First-principles data

Calculations on the bcc Mo Σ11 (332)[11̄0] symmetric tilt grain boundary containing Sb (one solute atom per 0.93 nm²) with RPBE (remark: only its sign in r2SCAN was checked against measurements) yield a free-surface minus interface segregation energy per solute atom (Rice-Wang, negative = embrittling), with the most stable site on either fracture surface of -2.37 eV.
Calculations on Zr at the Mo(110)/bilayer graphene coincidence interface (one solute atom per 1.12 nm², matched at 16:22 surface cells, rotated by 6.2°, graphene strained by -0.1% and -2.6%) with rev-vdW-DF2 (remark: the same calculation in r2SCAN missed its lab check; an idealized interface, with no sites tried inside the graphene) yield a Rice-Wang ΔW_sep per solute, solute retained on the cleaved Mo surface (< 0 embrittling) of 0.63 eV.
With r2SCAN, we obtain for hafnium at the coincidence-lattice interface between the (110) face of Mo and the (0001) face of Ru (one solute atom per 1.05 nm², matched at 15:16 surface cells, rotated by 24.7°, Ru strained by 3% and 0.9%) (remark: this method missed its lab check; an idealized interface, with no sites tried inside the Ru) a Rice-Wang ΔW_sep per solute, solute retained on the cleaved Mo surface (< 0 embrittling) of -0.30 eV and a solute-induced change in work of separation, with the solute on the Mo side after fracture of -0.05 J m-2.
Calculations on interstitial B at the coincidence interface of Si-terminated CoSi2(111) with bcc Ta(110) (one solute atom per 1.22 nm², matched at 5:8 surface cells, rotated by 24.7°, Ta strained by 0.5% and -1.5%) with r2SCAN (remark: this method missed its lab check; an idealized interface, with no sites tried inside the Ta; it's nearly two separate defects in one place; on the faces it's nearly two separate defects; the conductor would break within itself first) yield a Rice-Wang ΔW_sep per solute, solute retained on the cleaved Ta surface (< 0 embrittling) of -0.25 eV and a solute-induced change in work of separation, with the solute on the Ta side after fracture of -0.03 J m-2.
Calculations on Mn substituting for Co at the Σ3 (112)[1-10] symmetric tilt grain boundary in fluorite CoSi2 (one solute atom per 1.04 nm²) with PBEsol (remark: not checked against measurements; the fracture surfaces are metastable) yield a free-surface minus interface segregation energy per solute atom (Rice-Wang, negative = embrittling), with the most stable site on either fracture surface of -0.57 eV.
Calculations on substitutional Co on Al sites at the RuAl(110)/TaN(0001) interface (WC-type TaN, Ta-terminated) (one solute atom per 1.51 nm², matched at 6:10 surface cells, rotated by 24.7°, TaN strained by 1.6% and -0.5%) with PBEsol (remark: the same calculation in r2SCAN missed its lab check; an idealized interface, with no sites tried inside the TaN; the conductor would break within itself first) yield a Rice-Wang strengthening energy per solute atom (positive = strengthening, negative = embrittling), solute remaining on the TaN surface of 2.15 eV.
Calculations on cobalt at the coincidence-lattice interface of iridium (111) with the (0001) face of β-phase Si₃N₄ (one solute atom per 1.60 nm², matched at 25:3 surface cells, rotated by 30°, Si3N4 strained by 3.2% and 3.2%) with PBEsol (remark: the same calculation in r2SCAN missed its lab check; an idealized interface, with no sites tried inside the Si3N4; the fracture surfaces are metastable) yield a Rice-Wang ΔW_sep per solute, solute retained on the cleaved Ir surface (< 0 embrittling) of 0.14 eV.
With r2SCAN, we obtain for Ru substituting for Si at the coincidence interface of Si-terminated CoSi2(111) with β-Si3N4(0001) (one solute atom per 0.49 nm², matched at 4:1 surface cells, rotated by 0°, Si3N4 strained by -1.2% and -1.2%) (remark: this method missed its lab check; an idealized interface, with no sites tried inside the Si3N4; depends on the coverage, as the cell is narrow; the fracture surfaces are metastable) a Rice-Wang strengthening energy per solute atom (positive = strengthening, negative = embrittling), solute remaining on the CoSi₂ surface of -0.27 eV and a change in work of separation per unit area, solute on the CoSi₂ fracture surface of -0.09 J m-2.
Calculations on Mg substituting for Ti at the (113) twin boundary in C54 TiSi2 (one solute atom per 0.72 nm², with a the shortest axis and c the longest) with PBEsol (remark: not checked against measurements; the fracture surfaces are metastable) yield a ΔW_sep per solute atom (Rice-Wang), as-cleaved solute site, negative for embrittlement of -0.87 eV.
With PBEsol, we obtain for N at the Σ13 (510)[001] symmetric tilt grain boundary in bcc W (one solute atom per 0.77 nm²) (remark: only its sign in r2SCAN was checked against measurements) a free-surface minus interface segregation energy per solute atom (Rice-Wang, negative = embrittling), with the most stable site on either fracture surface of -1.25 eV.
With PBEsol, we obtain for Si solute atom at the [001] symmetric tilt Σ5 (210) grain boundary in face-centred cubic Ir (one solute atom per 0.83 nm²) (remark: only its sign in r2SCAN was checked against measurements; the fracture surfaces are metastable) a free-surface minus interface segregation energy per solute atom (Rice-Wang, negative = embrittling), with the most stable site on either fracture surface of -0.72 eV.
With RPBE, we obtain for Al-site Ta at the [11̄0] symmetric tilt Σ3 (112) grain boundary in CsCl-type IrAl (one solute atom per 0.88 nm²) (remark: not checked against measurements) a free-surface minus interface segregation energy per solute atom (Rice-Wang, negative = embrittling), with the most stable site on either fracture surface of -0.66 eV.